Calculations on α-SnO in P4/nmm, no. 129 with r2SCAN+rVV10 yield a compression modulus of 46 GPa. Measurements on it find a bulk modulus of 35 GPa.

Calculations on TaMoN2 in P-3m1 with DFT-LDA yield a N(E) within ~0.2 eV of E$_{F}$ of 0.386 states/eV per atom and a mean Fermi velocity ⟨v$_{F}$⟩ of 6.287 10⁵ m/s.